Computed values

Co2PtCu2(110) surface in Immm, 6.3 Å film / HSE06 hybrid DFT (remark: doubtful: the cells may be in different spin or electronic states, so their differences needn't come from the stated change) / average DOS within approximately ±0.2 eV of the Fermi level: 0.336 states/eV per atom / spin polarization P close to the Fermi level: -24.37 % / maximum spin magnetic moment on a single atom: 2.251 Bohr magnetons
V2NiSi2 in C2/m, (001) surface, 22.8 Å film / HSE06 hybrid DFT / average DOS within approximately ±0.2 eV of the Fermi level: 0.352 states/eV per atom
RuRh2Ga3(10-10) surface in P-3m1, 3.7 Å film / DFT (PBEsol) / average DOS within approximately ±0.2 eV of the Fermi level: 1.236 states/eV per atom
HfZrPd4In2(11-20) surface in P-6m2, 11.2 Å film / SOGGA / average DOS within approximately ±0.2 eV of the Fermi level: 0.734 states/eV per atom
SrCuZn3(100) surface in Cmcm, 12.0 Å film / HSEsol / average DOS within approximately ±0.2 eV of the Fermi level: 0.522 states/eV per atom
FeCo2 in C2/m / PBEsol+SOC / average DOS within approximately ±0.2 eV of the Fermi level: 0.930 states/eV per atom / maximum spin magnetic moment on a single atom: 2.594 Bohr magnetons / max. abs. orbital moment on a single atom: 0.072 Bohr magnetons
Co3Si in Cmcm, (010) surface, 11.0 Å film / r2SCAN meta-GGA / average DOS within approximately ±0.2 eV of the Fermi level: 0.614 states/eV per atom / spin polarization P close to the Fermi level: -42.60 % / maximum spin magnetic moment on a single atom: 1.977 Bohr magnetons
Sc3Au2Cu(101) surface in P4/mmm, 12.6 Å film / DFT (PBEsol) / average DOS within approximately ±0.2 eV of the Fermi level: 0.698 states/eV per atom
Ti4Fe(101) surface in I4/m, 11.0 Å film / rev-vdW-DF2 / average DOS within approximately ±0.2 eV of the Fermi level: 1.193 states/eV per atom
CaNiPN in P4/nmm / HSEsol / average DOS within approximately ±0.2 eV of the Fermi level: 0.290 states/eV per atom
Sr2GdO4(010) surface in Pbam, 10.0 Å film / DFT (PBEsol) / average DOS within approximately ±0.2 eV of the Fermi level: 0.583 states/eV per atom / spin polarization P close to the Fermi level: 99.78 % / maximum spin magnetic moment on a single atom: 6.608 Bohr magnetons
Ir3B2(010) surface in Fdd2, 6.0 Å film / BEEF-vdW / average DOS within approximately ±0.2 eV of the Fermi level: 0.798 states/eV per atom
CaPtGeSi2(100) surface in I4mm, 12.8 Å film / r2SCAN+SOC / average DOS within approximately ±0.2 eV of the Fermi level: 0.332 states/eV per atom
Zr2WVC4(11-20) surface in R3m, 6.3 Å film / N12 / average DOS within approximately ±0.2 eV of the Fermi level: 0.477 states/eV per atom
Ba5Mg in P4/mmm / r2SCAN meta-GGA / average DOS within approximately ±0.2 eV of the Fermi level: 1.591 states/eV per atom
NbNiAs in Pnma, (100) surface, 9.4 Å film / DFT (PBEsol) / average DOS within approximately ±0.2 eV of the Fermi level: 0.723 states/eV per atom
MoNiCu in P-6m2, (11-20) surface, 4.1 Å film / DFT (PBEsol) / average DOS within approximately ±0.2 eV of the Fermi level: 1.325 states/eV per atom
MgAgCuIn in F-43m / TM / average DOS within approximately ±0.2 eV of the Fermi level: 0.207 states/eV per atom / mean Fermi speed: 13.50 10⁵ m/s
Hf2Rh6C in Fm-3m, (111) surface, 9.2 Å film / DFT (PBEsol) / average DOS within approximately ±0.2 eV of the Fermi level: 0.997 states/eV per atom
Sc6PtTe2(10-10) surface in P-62m, 6.7 Å film / DFT-LDA / average DOS within approximately ±0.2 eV of the Fermi level: 1.400 states/eV per atom
BaCuSe2 in P4/nmm, (100) surface, 9.1 Å film / DFT (PBEsol) (remark: doubtful) / average DOS within approximately ±0.2 eV of the Fermi level: 0.413 states/eV per atom
Ta5Cr in Cmmm / r2SCAN meta-GGA / average DOS within approximately ±0.2 eV of the Fermi level: 1.131 states/eV per atom
Sc2ZrGa2 in P4/mbm, (100) surface, 11.4 Å film / r2SCAN+SOC / average DOS within approximately ±0.2 eV of the Fermi level: 1.128 states/eV per atom
SrMg2Au in Cmcm / r2SCAN+SOC / average DOS within approximately ±0.2 eV of the Fermi level: 0.503 states/eV per atom